First-principles data

1. clean Si(001)-(2×1) under −3.0% biaxial strain, reaction 2 As (top layer) → As2(g) + a dimer vacancy (desorption of a group V dimer) at the two atoms of one dimer (bare As and bare As), 2.22 nm² supercell: r2SCAN+rVV10 zero-point correction to the reaction energy (to the separated products) -0.10 eV
2. otherwise hydrogen-terminated Si(110) surface, reaction SnH3* + H* → SnH2* + H2(g) (elimination from an adsorbed fragment; the group's H leaves with the other site's H) at two bonded surface atoms (Ge-SnH3 and Ge-H), cell area 1.25 nm²: r2SCAN+rVV10 (remark: the path's product lies well above the lowest) zero-point correction to the reaction energy (to the separated products) -0.13 eV